Calculated properties

| Formula | Case | Method | Remark | Vertical -2 → -3 trap level referenced to the VBM of 4H-SiC [eV] | E<sub>relax</sub> after vertical transition (-2 → -3) [eV] | Vertical -3 → -2 trap level referenced to the VBM of 4H-SiC [eV] | E<sub>relax</sub> after vertical transition (-3 → -2) [eV] | ΔQ (-2/-3) [amu^½ Å] |
|---|---|---|---|---|---|---|---|---|
| C vacancy near the interface of SiO2 on 4H-SiC(1-100) | on the 4H-SiC side, 5.6 Å from interface 1, site with 4 Si nearest neighbors | HSE06 | one site in one model; a metastable level; not converged with the cell's size; an unsure charge correction; this method missed its lab check; includes rebonding | 2.81 | 0.44 | 1.81 | 0.57 | 2.1 |